DFT results

crystal	case	theory	remark	substitution energy of Pd for Sc relative to bulk Pd and bulk Sc [eV]	E_seg (vs. equivalent site 4.8 Å deep, negative when this site is preferred) [eV]
Pd-substituted ScSi(010) (Sc-terminated, one Sc → Pd, site depth 2.6 Å)	axis convention c < a < b	rev-vdW-DF2	this method missed its lab check on pure metals	1.53	0.04